First-principles data

1. KGaSnSe4 (space group I222, #23): GGA-PBE computed energy gap 1.70 eV [expt.: KGaSnSe4 (γ, cubic, Pa-3): band gap = 2.1 eV]